compound & symmetry & system & theory & remark & result \\
\hline
CoPd$_{2}$ & #71 & biaxial ε$_{∥}$ = +1.5%, (001) plane & PBEsol & - & longest Co bond length in the first coordination shell 2.720 Å; relative change in the (001) interplanar spacing -1.306 % \\
Pd2Cu3In2 & C2/m & - & LDA & - & density of states within about 0.2 eV of the Fermi energy 0.296 states/eV per atom \\
ordered Sn$_{2}$CdS$_{1.5}$Te$_{1.5}$ & #10 & - & SevenNet-l3i5 (machine-learned potential) & without LO-TO splitting & highest Γ-point phonon frequency 222 cm⁻¹ \\
chalcopyrite LiInS2 & I-42d & - & PET-OMat-S (machine-learned potential) & - & E$_{form}$ -0.96 eV atom⁻¹ \\
Cr$_{3}$Ni$_{5}$ & #65 & - & MEAM (force field) & - & bulk modulus B$_{0}$ 188 GPa \\
ZrTiCo2 & Fm-3m & -0.8% biaxial strain in the (111) plane & PBEsol & - & cell volume per atom 14.0 Å³/atom \\
Al$_{2}$B$_{6}$N$_{5}$P$_{3}$ & #156 & - & LDA & doubtful: the gap is so narrow that the bands may be inverted & hole conductivity effective mass (directional harmonic mean) 0.384 m_0 \\
Al4Ge4Te3S & Pm & - & GW (G0W0@r2SCAN) & - & theoretical bandgap 1.52 eV \\